{"formula": "TaSnSe₄", "sg": "P2/m", "xc": "DFT (LDA)", "D(EF) [states/eV per atom]": 0.500}
{"formula": "Ti3Ag", "sg": "Pm-3m", "xc": "DFT-PBEsol", "D(EF) [states/eV per atom]": 2.206, "average vF [10⁵ m/s]": 1.521, "Hill shear modulus [GPa]": 19.26, "VRH-averaged elastic modulus E [GPa]": 54.97, "C11 [GPa]": 156.8, "C12 [GPa]": 110.4}
{"formula": "YNb", "sg": "P6̄m2", "xc": "DFT-r2SCAN", "D(EF) [states/eV per atom]": 1.009, "average vF [10⁵ m/s]": 2.877}
{"formula": "nickel disilicide (NiSi₂)", "sg": "Fm3̄m", "xc": "DFT-r2SCAN", "D(EF) [states/eV per atom]": 0.270, "average vF [10⁵ m/s]": 6.673, "Hill shear modulus [GPa]": 59.72, "VRH-averaged elastic modulus E [GPa]": 159.8, "C11 [GPa]": 207.8, "C12 [GPa]": 141.8}
{"formula": "NbZrCN", "sg": "P4/mmm", "case": "at 8 GPa", "xc": "DFT-PBE", "D(EF) [states/eV per atom]": 0.335, "average vF [10⁵ m/s]": 8.190}
{"formula": "Sn4CuAu3", "sg": "P-3m1", "case": "+2% biaxial strain in the (0001) plane", "xc": "DFT-PBE", "D(EF) [states/eV per atom]": 0.358, "energy difference ΔE with respect to the unstrained lattice [meV/atom]": 6.920, "average in-plane stress (tensile positive) [GPa]": 2.532}
{"formula": "TiVSi2", "sg": "Cmmm", "xc": "RPBE", "D(EF) [states/eV per atom]": 0.673}
{"formula": "TaV₂MoCN₃", "sg": "P3m1", "xc": "PBE+rVV10L", "D(EF) [states/eV per atom]": 0.278}
{"formula": "zincblende Sn₀.₅Ge₀.₅", "case": "at 6 GPa", "xc": "DFT-PBEsol", "D(EF) [states/eV per atom]": 0.007}
{"formula": "WSiC₂", "sg": "P3m1", "case": "-2.4% biaxial strain in the (0001) plane", "xc": "DFT-PBEsol", "D(EF) [states/eV per atom]": 0.302, "average vF [10⁵ m/s]": 4.414, "energy difference ΔE with respect to the unstrained lattice [meV/atom]": 21.05, "average in-plane stress (tensile positive) [GPa]": -12.50}
{"formula": "ZrMnCoAl", "sg": "F4̄3m", "xc": "rSCAN", "D(EF) [states/eV per atom]": 0.179, "average vF [10⁵ m/s]": 5.454, "spin polarization ratio near the Fermi energy [%]": 98.28, "maximum local spin moment [μ_B]": 3.786}
{"formula": "gallium monoarsenide (GaAs)", "sg": "I4mm", "case": "at 1.5 GPa", "xc": "r²SCAN+SOC", "D(EF) [states/eV per atom]": 0.434, "average vF [10⁵ m/s]": 7.970}
{"formula": "VMn2Sn", "sg": "Ama2", "xc": "DFT-PBEsol", "remark": "doubtful", "D(EF) [states/eV per atom]": 0.744, "spin polarization ratio near the Fermi energy [%]": 1.07, "maximum local spin moment [μ_B]": 2.074}
{"formula": "TaAlB₄", "sg": "Pmmm", "xc": "r²SCAN+SOC", "D(EF) [states/eV per atom]": 0.189}
{"formula": "TlInAsBr", "sg": "Fmmm", "case": "+2% biaxial strain in the (100) plane", "xc": "r²SCAN+rVV10", "D(EF) [states/eV per atom]": 0.114}
{"formula": "rocksalt vanadium(IV) carbide", "sg": "Fm3̄m", "xc": "DFT-PBE", "D(EF) [states/eV per atom]": 0.569, "average vF [10⁵ m/s]": 4.662}